Simulation summary

* 3C-SiC (space group F-43m), N on C's site next to a vacancy of Si, 3C polytype, charge -1, spin 1, about C3v symmetry: DD-PBE0 on HSE06 geometries (remark: such values missed their lab check; not corrected for spin contamination) spin-spin contribution to the zero-field splitting D 1874 MHz, magnitude of the zero-field splitting parameter E (spin-spin contribution only) 0.00 MHz